Q: What does HSE06 on r2SCAN geometries give for an O atom (bonded to 1 In and 2 Ga; 3.28 Å from the defect) at interstitial H (charge +1; as a hydroxyl; nearest metals Ga at 2.4 Å, Ga at 2.6 Å, In at 2.7 Å, In at 2.8 Å and Ga at 2.9 Å) in amorphous InGaZnO4 cooled from the melt at 270 K/ps (remark: such values missed their lab check; a learned potential made the glass)?
A: The quadrupole coupling C_Q of ¹⁷O is 5.77 MHz.